Calculated properties

pristine Pt(111), tris(acetylacetonato)ruthenium adsorbed, 1.67 nm² surface unit cell | r2SCAN+rVV10 (remark: its electronic state is in doubt; the adsorbed molecule has a nearly broken bond) | nearest-neighbour distance from the molecule's C to surface Pt: 2.15 angstrom | nearest-neighbour distance from the molecule's Ru to surface Pt: 2.68 angstrom | nearest-neighbour distance from the molecule's O to surface Pt: 2.21 angstrom | Δd_max(Ru–O)/d0 upon adsorption: 115 % | Bader charge of the adsorbate: 0.17 e
amorphous HfO2 with 6.7 OH per nm², reaction [C2H5O]* + Hf(MeCp)2Me(OMe) → Me* + [C2H5O]Hf(MeCp)2(OMe) (Hf(MeCp)2Me(OMe) = methoxo(methyl)bis(methylcyclopentadienyl)hafnium) at a full inhibitor layer of ethanol (bound by EtOH + OH* → C2H5O* + H2O; 5.9 per nm²), 1.19 nm² cell | r2SCAN+rVV10 (remark: not checked against measurements; one patch of a glass that a learned potential made) | ΔE, separated reactants → adsorbed products: 0.02 eV | net reaction energy with reactants and products at infinite separation: 0.66 eV
bare Ru(0001), dimethylbis(methylcyclopentadienyl)hafnium adsorbed on a full inhibitor layer of aniline (bound by aniline → C6H6N* + ½ H2; 1.9 per nm²), less one molecule per cell,, 1.57 nm² cell | optB88-vdW//r2SCAN+rVV10 (remark: not checked against measurements) | molecular adsorption energy (negative if bound): -1.44 eV
OH-terminated amorphous SiO2 (4.1 OH nm⁻²), reaction C4H11O2Si* + H2 → C4H12O2Si + H* at a full inhibitor layer of butyltrihydroxysilane (bound by Si(nBu)(OH)3 + H* → SiC4H11O2* + H2O; 2.8 per nm²), 1.45 nm² surface unit cell | r2SCAN+rVV10 (remark: one patch of a glass that a learned potential made; the slab has a lower form) | net Bader charge of the reacting O atom at the TS: -1.54 e | net Bader charge of the reacting Si atom at the TS: 3.14 e
β-Si3N4(0001) with Cl and NH coverages of 6.0 and 6.0 nm⁻², reaction N-H* + RuCp2 → N-Ru(C5H5)* + CpH (RuCp2 = bis(cyclopentadienyl)ruthenium), 1.50 nm² surface unit cell | HSE06-D3(BJ)//r2SCAN+rVV10 (remark: not checked against measurements) | net reaction energy with reactants and products at infinite separation: 3.09 eV
bare TiN(100), MoO2Cl2 adsorbed on a full inhibitor layer of p-toluidine (bound by toluidine → C7H8N* + ½ H2; 5.6 per nm²), less one molecule per cell,, 1.78 nm² cell, gas at 10 Pa | transition-state theory on rev-vdW-DF2//r2SCAN+rVV10 (remark: not checked against measurements; it binds more strongly between the inhibitors; with estimated vibrations) | log10 of the equilibrium site occupancy (fraction of sites) by the intact molecule at 400 °C, neglecting reactions: -9.7
OH-terminated amorphous Al2O3 (7.2 OH nm⁻²), reaction O-[C5H10F3Si]* + MoO2Cl2 → O-MoOCl2(O[C5H10F3Si])* at a full inhibitor layer of (dimethylamino)dimethyl(3,3,3-trifluoropropyl)silane (bound by SiMe2(C2H4CF3)(NMe2) + H* → SiC5H10F3* + C2H7N; 1.8 per nm²), in-plane cell area 1.11 nm², pressure of the gas 10 Pa | transition-state theory on ωB97M-V//r2SCAN+rVV10 (remark: not checked against measurements; one patch of a glass that a learned potential made; the product can fall back, so it assumes a further step that takes 1 s; the slab has a lower form; with estimated vibrations) | lg(r_net / s⁻¹) per site, competing pathways excluded, T = 250 °C: -8.7 | lg(r_net / s⁻¹) per site, competing pathways excluded, T = 400 °C: -10.0 | lg(r_net / s⁻¹) per site, competing pathways excluded, T = 550 °C: -11.0
pristine Cu(111), reaction Mo(C6H6)2 → Mo(C6H6)* + C6H6*, in-plane cell area 0.88 nm², pressure of the gas 10 Pa | transition-state theory on r2SCAN+rVV10 (remark: this method missed its lab check on sticking probabilities; a by-product's leaving isn't counted; a lower path may exist; a structure isn't fully relaxed; crowded by its periodic images; the product can fall back, so it assumes a further step that takes 1 s; with estimated vibrations) | lg(r_net / s⁻¹) per site, competing pathways excluded, T = 150 °C: -3.2 | lg(r_net / s⁻¹) per site, competing pathways excluded, T = 250 °C: -2.2 | lg(r_net / s⁻¹) per site, competing pathways excluded, T = 350 °C: -2.5 | lg(r_net / s⁻¹) per site, competing pathways excluded, T = 450 °C: -3.6
pristine W(110), reaction Ru(tmm)(CO)3 → Ru(tmm)(CO)2* + CO* (Ru(tmm)(CO)3 = tricarbonyl(trimethylenemethane)ruthenium) at a full inhibitor layer of butanethiol (bound by BuSH → C4H9S* + ½ H2; 6.1 per nm²), in-plane cell area 1.48 nm², pressure of the gas 10 Pa | transition-state theory on r2SCAN+rVV10 (remark: not checked against measurements; from a constrained structure, not a true saddle; the final products' energy is unknown; the inhibitors move aside, over an unknown barrier; the top may be a constrained point on the way into the layer; with estimated vibrations) | lg(r_net / s⁻¹) per site, competing pathways excluded, T = 150 °C: -68.4 | lg(r_net / s⁻¹) per site, competing pathways excluded, T = 250 °C: -56.0 | lg(r_net / s⁻¹) per site, competing pathways excluded, T = 350 °C: -47.5
bare Mo(110), MoO2Cl2 adsorbed on a full inhibitor layer of butanethiol (bound by BuSH → C4H9S* + ½ H2; 5.9 per nm²), less one molecule per cell,, 1.54 nm² cell | transition-state theory on r2SCAN+rVV10 (remark: not checked against measurements; it binds more strongly between the inhibitors; the adsorbed precursor is ionized, so this holds only at about one per cell; with estimated vibrations) | Ea(molecular desorption, 400 °C) in the Arrhenius rate law: 0.94 eV | log10 of the pre-exponential for desorption of the adsorbed molecule without reaction, in s⁻¹, at 400 °C: 16.4 | log10 of the molecular desorption rate constant in s⁻¹ at 250 °C: 7.4 | log10 of the molecular desorption rate constant in s⁻¹ at 400 °C: 9.4 | log10 of the molecular desorption rate constant in s⁻¹ at 550 °C: 10.7
silicon (100) surface, 2×1 dimer reconstruction, with one hydrogen atom on each dimer atom, reaction Si-H* + SnCl4 → Si-SnCl3* + HCl, 1.18 nm² surface unit cell | rev-vdW-DF2//r2SCAN+rVV10 (remark: not checked against measurements) | ΔE, separated reactants → adsorbed products: -0.64 eV | gaseous product desorption energy: 0.25 eV
amorphous MoO3 with 4.1 OH/nm² (model of the native oxide on Mo), reaction Hf(NMe2)4 → Hf(NMe2)3* + NMe2* (Hf(NMe2)4 = tetrakis(dimethylamido)hafnium) at a full inhibitor layer of pyridine (bound by pyridine → C5H4N* + H*; 2.0 per nm²), 1.46 nm² surface unit cell | HSE06-D3(BJ)//r2SCAN+rVV10 (remark: not checked against measurements; a surface atom is drawn up, over an unknown barrier; from a constrained structure, not a true saddle; its electronic state is in doubt; one patch of a glass that a learned potential made) | ΔE‡ relative to the separated reactants: -0.05 eV | reaction barrier from the adsorbed state: 0.99 eV | shift of the transition-state energy by the inhibitor, inhibited less uninhibited surface, each at its best site: 0.76 eV
OH-terminated amorphous Ta2O5 (4.7 OH nm⁻²), reaction O-H* + Ru(cymene)(chd) → O-Ru(cymene)(chd·H)* (Ru(cymene)(chd) = (1,3-cyclohexadiene)(p-cymene)ruthenium), in-plane cell area 1.27 nm², pressure of the gas 10 Pa | transition-state theory on ωB97M-V//r2SCAN+rVV10 (remark: r2SCAN+rVV10 missed its lab check on sticking probabilities; a lower path may exist; one patch of a glass that a learned potential made; the slab has a lower form) | Arrhenius parameter Ea for the rate constant from the adsorbed state at 250 °C: 0.97 eV | log10 of the surface reaction rate constant relative to the adsorbed state, k in s⁻¹, T = 250 °C: 2.7 | log10 of the one-way (forward) rate per site in s⁻¹ at 250 °C, with no reverse reaction: 2.1
pristine Co(0001), reaction Hf(MeCp)2Me2 → Hf(MeCp)Me2* + MeCp* (Hf(MeCp)2Me2 = dimethylbis(methylcyclopentadienyl)hafnium), in-plane cell area 1.47 nm², pressure of the gas 10 Pa | transition-state theory on optB88-vdW//r2SCAN+rVV10 (remark: r2SCAN+rVV10 missed its lab check on sticking probabilities; crowded by its periodic images; from a constrained structure, not a true saddle; with estimated vibrations) | lg(r_net / s⁻¹) per site, competing pathways excluded, T = 150 °C: -1.3 | lg(r_net / s⁻¹) per site, competing pathways excluded, T = 250 °C: -1.6 | lg(r_net / s⁻¹) per site, competing pathways excluded, T = 350 °C: -1.7 | lg(r_net / s⁻¹) per site, competing pathways excluded, T = 450 °C: -1.8
OH-terminated amorphous InGaZnO4 (6.9 OH nm⁻²), reaction Hf(MeCp)2Me(OMe) → Hf(MeCp)2(OMe)* + Me* (with one of the surface's OH pulled off it and onto the Hf in the product's settled form, so that the unit has no bond to the surface; Hf(MeCp)2Me(OMe) = methoxo(methyl)bis(methylcyclopentadienyl)hafnium), in-plane cell area 1.16 nm², pressure of the gas 10 Pa | transition-state theory on rev-vdW-DF2//r2SCAN+rVV10 (remark: this method missed its lab check on sticking probabilities; a product has no bond to the surface, and might desorb; one patch of a glass that a learned potential made; the product can fall back, so it assumes a further step that takes 1 s; the slab has a lower form; with estimated vibrations) | lg(r_net / s⁻¹) per site, competing pathways excluded, T = 150 °C: 1.7 | lg(r_net / s⁻¹) per site, competing pathways excluded, T = 250 °C: 0.2 | lg(r_net / s⁻¹) per site, competing pathways excluded, T = 350 °C: -0.9 | lg(r_net / s⁻¹) per site, competing pathways excluded, T = 450 °C: -3.1
hydroxylated (0001) surface of hexagonal La2O3 with 10.0 OH groups per nm², reaction Ru(tmm)(CO)3 → RuC7H6O3* (in which the surface's O-H bond parts; Ru(tmm)(CO)3 = tricarbonyl(trimethylenemethane)ruthenium), 1.20 nm² surface unit cell | rev-vdW-DF2//r2SCAN+rVV10 (remark: not checked against measurements; the slab has a lower form; the surface has many forms, and lower ones may exist) | ΔE, separated reactants → adsorbed products: -1.02 eV